DFT results

The Cl_O-H_i complex in cubic Cu2O [#224] (charge state 0, C1 symmetry) was studied in r2SCAN meta-GGA (remark: the structure may be metastable in r2SCAN; may depend on the cell's size and k-points), where its interatomic distance d_H–Cu from the defect H, averaged over 2 adjacent Cu atoms equals 1.573 angstrom and its total magnetic moment (spin contribution) equals 0 μ_B.